| Compound | Symmetry | System | Theory | Remark | Result |
|---|---|---|---|---|---|
| Ti₈Al₂C₃N₃ | #164 | point defect O_N (site 2 of 2), 16.7% O | DFT-PBEsol | - | density of states within about 0.4 eV of the Fermi level 0.359 states/eV per atom |
| ScBi₂S₄Cl | #12 | - | PET-OMat-S (machine-learned potential) | - | shear modulus (Hill average) 18.80 GPa; Young's modulus (Hill average) 46.63 GPa; Poisson's ratio (Hill average) 0.240; longitudinal speed of sound in a polycrystal 3.268 km/s; transverse speed of sound in a polycrystal 1.911 km/s; elastic Debye temperature 215.0 K |
| IrGe | Pnma | (100) surface, 8.3 Å film | DFT (LDA) | doubtful: it includes the strain energy of another functional's geometry | surface energy 2.5 J/m2 |
| Ga₃Al₃P₅As | #3 | point defect Sn_Al (next to 1 As and 3 P), 1 in 6 | DFT-r2SCAN | - | substitution energy 2.4 eV |
| Sb2O3 | Pccn | (001) surface, 5.4 Å film | DFT-r2SCAN | - | surface energy 0.7 J/m2 |
| In₂MnZr₂S₆ | #12 | point defect Pb_In, 1 in 6 | DFT-r2SCAN | not the ground state | substitution energy 0.5 eV |
| Sc₇Ga₅Ge₆O₃₀ | #1 | - | OFR2 | doubtful: it includes the strain energy of another functional's geometry | energy of mixing from Sc2GeO5 and Ga2GeO5 in the C2/c structure 23.83 meV/atom |
| Sc₄GeS₃ | - | thin (100)-oriented layer, about 8 Å thick | DFT-PBEsol | doubtful | density of states within about 0.2 eV of the Fermi level 0.331 states/eV per atom |